DFT results

[r2SCAN+rVV10] free-standing ZrO2 slab (parent phase: polar orthorhombic Pca21, orientation: (010), cation layers: 7), polar axis c, bare (remark: not checked against measurements): ⟨dM–O⟩ for μ_2-O at the higher-E_vac surface = 2.05 angstrom, average Bader charge of 2-fold cation-coordinated oxygen at the higher-vacuum-level surface = -1.27 e, ⟨dM–O⟩ for μ_3-O at the higher-E_vac surface = 2.12 angstrom, average Bader charge of 3-fold cation-coordinated oxygen at the higher-vacuum-level surface = -1.34 e
[r2SCAN+rVV10] slab model of the monoclinic HfO2 (-111) surface (P21/c, free-standing, 3 cation layers), bare (remark: not checked against measurements): mean bond distance from surface O to its 2 nearest-neighbor cations = 1.97 angstrom, average Bader charge of 2-fold coordinated surface O = -1.21 e, mean bond distance from surface O to its 3 nearest-neighbor cations = 2.13 angstrom, average Bader charge of 3-fold coordinated surface O = -1.33 e, mean bond distance from surface O to its 4 nearest-neighbor cations = 2.18 angstrom, average Bader charge of 4-fold coordinated surface O = -1.35 e
[r2SCAN+rVV10] free-standing Hf0.5Zr0.5O2 slab (parent phase: polar orthorhombic Pca21, orientation: (101), cation layers: 8), polar axis c, Hf and Zr in alternate planes, in-plane lattice relaxed, with areas as cut, bare, faces named by its polarization as cut (remark: not checked against measurements; the film left that phase as it relaxed, and what it became depends on the search): average M–O_2c bond length on the negative polar face = 2.00 angstrom, average Bader charge of 2-fold cation-coordinated oxygen at the negatively polarized surface = -1.26 e, average M–O_3c bond length on the negative polar face = 2.10 angstrom, average Bader charge of 3-fold cation-coordinated oxygen at the negatively polarized surface = -1.31 e